Computed values

We ran BLYP on the Zn2ZrSc(110) surface (P4/mmm, tetragonal) (d_slab = 9.2 Å) and found that its DOS within ~0.2 eV of EF is 1.118 states/eV per atom.

We ran PBEsol+DMFT on a neutral Zn vacancy (V_Zn) in ZnPd6Co (P4/mmm, tetragonal) (32-atom supercell) and found that its maximum long-time d-shell magnetic moment in the paramagnetic phase is 1.899 Bohr magnetons and its instantaneous d-shell moment (maximum over sites) is 1.994 Bohr magnetons.

We ran MACE-MPA-0 (machine-learned potential) on Ta5Pt (C2/m) (remark: without LO-TO splitting) and found that its top zone-centre optical mode is 156 cm⁻¹.

We ran DFT-LDA on Cd substituting for In (Cd_In) in InSc3Y2N6 (Pmmm, orthorhombic) (on 1 of 4 sublattice sites) (remark: doubtful: it includes the strain energy of another functional's geometry) and found that its ΔE_sub is 1.20 eV.

We ran r2SCAN meta-GGA on Ti substituting for La (Ti_La) in ZnFeLa2O6 (R-3, rhombohedral) (on 1 of 8 sublattice sites) (remark: doubtful: the cells may differ in a second way, such as a distortion that only some of them made, so their differences needn't come from the stated change) and found that its ΔE_sub is 1.64 eV.

We ran vdW-DF2 on a neutral Ni-on-Al antisite defect (Ni_Al) (next to 6 Al, 4 Cu and 4 Ni) in Al4CuNi2Co (P4mm, tetragonal) (32-atom supercell) and found that its DOS within ~0.4 eV of EF is 0.437 states/eV per atom, its spin polarisation in the vicinity of the Fermi level is 5.00 % and its maximum atom-resolved spin moment is 0.428 Bohr magnetons.

We ran GGA-PBEsol on the In3RhCa2(10-10) surface (P6_3/mmc, hexagonal) (d_slab = 10.2 Å) and found that its computed electronic band gap is 0.00 eV.

We ran rev-vdW-DF2 on Se substituting for S (Se_S) in KRbS (Pnma, orthorhombic) (on 1 of 8 sublattice sites) and found that its computed maximum gap around the Fermi energy is 2.091 eV and its computed energy gap between occupied and unoccupied states is 2.091 eV.

We ran r²SCAN+SOC on the (10-10) surface of LaIrSn (P-62m) (19.3 Å film) (remark: doubtful: it includes the strain energy of another functional's geometry) and found that its E_surf is 1.17 J/m2.

When the (001) surface of YAu2 (I4/mmm) (17.9 Å film) is calculated with HSEsol, the computed electronic band gap is 0.00 eV.

When Mo2WTaP4 (P3m1, trigonal) is calculated with PET-OMat-S (machine-learned potential), the minimum optical phonon frequency ω_min at the Γ point (imaginary modes negative) is 103.7 cm⁻¹.

We ran r²SCAN+rVV10 on Co6TaZrSc4 (I4/mmm, tetragonal) and found that its DOS within ~0.4 eV of EF is 0.405 states/eV per atom, its spin polarisation in the vicinity of the Fermi level is 53.45 % and its maximum atom-resolved spin moment is 1.229 Bohr magnetons.